{"formula": "orthorhombic Cl2N2TiZr", "sg": "Pmm2", "xc": "PET-MAD-S 1.6+D3(BJ) (machine-learned potential)", "volume per atom [Å³/atom]": 18.4}
{"formula": "LaTiGe2", "sg": "Cmcm", "case": "(001) surface, 8.3 Å film", "xc": "SevenNet-l3i5 (machine-learned potential)", "γ_surf [J m-2]": 1.02}